Calculated properties

SnP4O11 [P21/c] / r2SCAN / average Bader charge of Sn 1.68 e / average Bader charge of P 3.87 e / average Bader charge of O -1.56 e
Ag7O8(NO3) [Fmm2] / r2SCAN / average Bader charge of Ag 1.10 e / average Bader charge of N 0.87 e / average Bader charge of O -0.78 e